## Bi3Na4SbSe8 in R-3m, rhombohedral
DFT (PBE) results
heat of formation: -0.71 eV per atom

## BiS2Sc3Se2Te2, free-standing 2D crystal
DFT-LDA results
heat of formation: -1.29 eV per atom

## ordered Sr0.5Ca0.5MgO4 in P-1, triclinic
SevenNet-0 (machine-learned potential) results
heat of formation: -1.75 eV per atom

## AgCeCuGe2 in I-4m2, tetragonal
MACE-MPA-0 (machine-learned potential) results
heat of formation: -0.41 eV per atom

## CoScTe in F-43m, cubic
DFT (r2SCAN) results
remark: doubtful: it includes the strain energy of another functional's geometry
heat of formation: -0.80 eV per atom

## HfSiZrTiO8 in Pmm2
DFT (PBEsol) results
remark: doubtful: it includes the strain energy of another functional's geometry
heat of formation: -3.03 eV per atom

## rock-salt NZr
MACE-MPA-0 (machine-learned potential) results
heat of formation: -1.74 eV per atom
lab value: formation enthalpy -88 kcal/mol (rock-salt, 298 K)

## Al2CoRh in P4/mmm, tetragonal
WC results
remark: doubtful: it includes the strain energy of another functional's geometry
heat of formation: -0.83 eV per atom

## YInSc2Al2N6 in C2
DFT (PBE) results
heat of formation: -1.10 eV per atom

## C2TaV in P4/mmm, tetragonal
DFT (PBEsol) results
heat of formation: -0.54 eV per atom

## Ga3Ni2 in P-3m1, trigonal
DFT (PBE) results
heat of formation: -0.41 eV per atom

## Ge4Si in C2/m
DFT (r2SCAN) results
remark: doubtful: it includes the strain energy of another functional's geometry
heat of formation: 0.01 eV per atom

## 2H-SiC in P63mc
PBEsol+D3(BJ) results
remark: doubtful: it includes the strain energy of another functional's geometry
heat of formation: -0.30 eV per atom
lab value: SiC (cubic, beta, F-43m): formation enthalpy -65.3 kJ/mol (298.15 K)

## ordered Ta0.5Nb0.5WO4 in Cmm2, orthorhombic
DFT (PBE) results
remark: doubtful: it includes the strain energy of another functional's geometry
heat of formation: -2.25 eV per atom

## Ge3PbSi2 in Pmn2_1, orthorhombic
PET-OMAD-S (machine-learned potential) results
heat of formation: 0.15 eV per atom

## NbSTe in R3m, rhombohedral
PBE+D3(BJ) results
heat of formation: -0.81 eV per atom